When the dissociation of adsorbed Si₃H₈ into adsorbed SiH₃SiH₂SiH₂ and H on the F-covered, Si-terminated NbSi₂(101̄2) surface (16.3 F nm⁻²) (supercell area of 1.53 nm²) is calculated with rev-vdW-DF2 (remark: this method missed its lab check on clean surfaces' barriers; the layer has a lower arrangement that the search missed; the barrier may be far too high, as the path may not begin at the reactant's lowest pose; the surface itself rearranges; counts from the reactant's rearranged layer; the top may be too high, as its layer is in a higher form than the reactant's; may include a further rebuilding of the surface; it binds differently on the clean surface), the transition-state destabilisation relative to the clean surface, both energies referenced to the gas (positive = less stable) is 3.22 eV.
We ran ωB97M-V/C-PCM//B3LYP-D4 on the Si-O bond hydrolysis of Si(OH)₃-OH with H₂SO₄ assistance in aqueous medium (3 additional explicit water molecules, 1 M preassociated etchant, associative pathway) (remark: this method missed its lab check) and found that its largest free energy barrier at 25 °C measured from the reactants or any preceding minimum is 56.2 kJ/mol and its log10 of the reaction rate per bond in 1/s from the Eyring equation at 25 °C with the preassociated etchant complex at 1 M is 3.0.
We ran r²SCAN+rVV10 on a C atom (bonded to 3 H and N; one of 8 alike) of intact adsorbed Hf(NMe2)4 on hydroxylated monoclinic ZrO₂(1̄11) surface (4.5 bridging OH/nm²) (coverage 0.75 × 10¹⁴ cm⁻²) (remark: a bond of the surface opens) and found that its min. C-H bond distance is 1.09 Å, its d_max(C–H) is 1.10 Å, its C–N bond length is 1.46 Å and its perpendicular height above the outermost heavy atom of the adsorbate-free substrate is 1.6 Å.
We ran DFT-HSE06 on carbon replacing nitrogen next to calcium replacing aluminum in AlN (charge +1, spin 1/2, about Cs symmetry, nucleus: N with 4 Al at 1.87 to 1.90 Å, 5.18 Å from the atom with the most spin) (remark: this charge is never the stable one) and found that its atomic p spin population ρ_p (PAW sphere) is -0.034 electrons.